r2SCAN+rVV10 run on a free-standing (001) film of 6 cation layers cut from polar orthorhombic (Pca21) HfO2, polar axis c, with 1 × (OH⁻ added on the positive face and H⁺ added on the negative face) per 26 Å² cell (remark: not checked against measurements) finished: mean bond length in cation plane 1 from the P+ surface = 2.078 Å, mean bond length in cation plane 2 from the P+ surface = 2.133 Å, mean bond length in cation plane 3 from the P+ surface = 2.132 Å, mean bond length in cation plane 4 from the P+ surface = 2.132 Å, mean bond length in cation plane 5 from the P+ surface = 2.132 Å, mean bond length in cation plane 6 from the P+ surface = 2.095 Å
r2SCAN+rVV10 run on unsupported (-101) nanosheet comprising 8 cationic layers of m-Hf0.5Zr0.5O2 (P21/c), 1 H2O adsorbed on each side of the slab per 35 Å² cell, alternating Hf and Zr cation planes (remark: not checked against measurements) finished: avg. bond length (cation layer no. 1 from the surface, top/bottom avg.) = 2.094 Å, avg. bond length (cation layer no. 2 from the surface, top/bottom avg.) = 2.134 Å, avg. bond length (cation layer no. 3 from the surface, top/bottom avg.) = 2.135 Å, avg. bond length (cation layer no. 4 from the surface, top/bottom avg.) = 2.134 Å
r2SCAN+rVV10 run on freestanding (101)-oriented ZrO2 thin film 3 cation layers thick, cut from the ferroelectric orthorhombic Pca2_1 phase, polar axis [001], no adsorbates, faces labeled by the initial (as-cut) polarization direction (remark: not checked against measurements; the film left that phase as it relaxed, and what it became depends on the search) finished: mean bond length in cation plane 1 from the P+ surface = 2.066 Å, mean bond length in cation plane 2 from the P+ surface = 2.100 Å, mean bond length in cation plane 3 from the P+ surface = 2.066 Å